First-principles data

AM05 run on Ge11Si (R3), neutral Si vacancy, 48-atom cell, Si-rich (remark: doubtful: it includes the strain energy of another functional's geometry) finished: formation energy = 2.01 eV
OFR2 run on tetragonal CaPtAuAl₂ (No. 129), neutral aluminum self-interstitial (Alᵢ), 30-atom supercell, referenced to the pure elements (remark: doubtful: it includes the strain energy of another functional's geometry) finished: formation energy = 0.94 eV